Computed values

At the DFT (PBE) level, WMoN2 (Imm2) shows a density of states within about 0.2 eV of the Fermi level of 0.540 states/eV per atom and a mean Fermi velocity of 5.709 10⁵ m/s.